According to SevenNet-0 (machine-learned potential), Y2Sc6C (space group Fm-3m, no. 225) has a shear modulus (VRH average) of 11.62 GPa, an E_VRH of 32.50 GPa, an elastic stiffness constant C11 of 67.56 GPa, an elastic stiffness constant C12 of 46.55 GPa, an elastic stiffness constant C44 of 12.43 GPa and a Voigt-Reuss-Hill Poisson ratio ν_VRH of 0.399. At the PBEsol+U+D3(BJ)+SOC level, MgZn3Se2Te2 (space group P3m1, no. 156) (under an applied pressure of 8 GPa) shows an atomic volume of 22.7 Å^3/atom. According to r2SCAN+rVV10, TiPt2S3Se3 (space group P3m1, no. 156) (-4.5% biaxial strain in (0001), no Poisson relaxation) has an electronic DOS in a window of about ±0.2 eV centered on the Fermi energy of 0.115 states/eV per atom. At the r2SCAN level, LiZnP (space group P6_3mc, no. 186) shows a cell length a of 3.993 angstrom, a unit-cell parameter c of 6.490 angstrom, a crystal density of 3.829 g/cm3 and a mean NN distance of 2.466 angstrom. According to HSE06, In2C3N6 (space group C2/m, no. 12) (-3% uniaxial deformation along [100]) has a calculated band gap E_g of 2.73 eV. According to M05-2X, stannite Cu2ZnGeS4 (space group I-42m) (-1.5% biaxial strain in the (001) plane) has a calculated direct gap E_g,dir of 4.550 eV. As measured, unstrained Cu2ZnGeS4 (stannite, I-42m) has a band gap of 2.25 eV (300 K, direct). At the LDA level, In3GaAsPSb2 (space group Cm, no. 8) (biaxially strained by -1.5% in the (001) plane) shows an atomic volume of 27.8 Å^3/atom. At the HSE06 level, Sc4TiO4 (space group I4/m, no. 87) shows a calculated band gap E_g of 0.00 eV. According to r2SCAN, K2EuCdBiSb (space group I2_12_12_1, no. 24) has a compression modulus of 21 GPa. According to optB88-vdW, InAl3P2Sb2 (space group R3m, no. 160) has a hole effective mass (harmonic mean over directions) of 0.203 m₀, a shear modulus (VRH average) of 31.89 GPa, an E_VRH of 80.70 GPa, an elastic stiffness constant C11 of 105.0 GPa and an elastic stiffness constant C12 of 35.32 GPa. At the PBEsol level, Mg2Si (space group P-62m, no. 189) shows an electronic DOS in a window of about ±0.2 eV centered on the Fermi energy of 0.244 states/eV per atom, a shear modulus (VRH average) of 36.81 GPa, an E_VRH of 91.79 GPa, an elastic stiffness constant C11 of 117.1 GPa, an elastic stiffness constant C12 of 29.83 GPa and an elastic stiffness constant C13 of 36.91 GPa. Measurements on Mg2Si (Fm-3m) find a shear modulus of 47.6 GPa (Voigt average from measured stiffnesses). Measurements on Mg2Si (antifluorite, Fm-3m) find a Young's modulus of 120 GPa. At the HSEsol+SOC level, IrO2 (space group P42/mnm) (+3% uniaxial strain along [001], other dimensions held) shows an electronic DOS in a window of about ±0.2 eV centered on the Fermi energy of 0.261 states/eV per atom. At the PET-MAD-S 1.6 (machine-learned potential) level, Sc3HfZr2Ni6 (space group C2/m, no. 12) (biaxially strained by -1% in the (001) plane) shows an atomic volume of 15.7 Å^3/atom. At the PBEsol level, Cs2Rb2CdP2 (space group R-3m, no. 166) shows an elastic stiffness constant C13 of 8.37 GPa, an elastic stiffness constant C33 of 34.71 GPa, an elastic stiffness constant C44 of 4.50 GPa, a Voigt-Reuss-Hill Poisson ratio ν_VRH of 0.311, a speed of sound (longitudinal, polycrystalline) of 2.608 km s⁻¹ and a polycrystalline shear wave velocity of 1.366 km s⁻¹. At the HSE06 level, HfZr2Cu (space group P4/mmm) shows a formation energy from the elements of -0.06 eV per atom. According to HISS, CaFeOS (space group P2_1, no. 4) (biaxially strained by +1.2% in the (100) plane) has a total magnetic moment per atom of 0.00 μB per atom.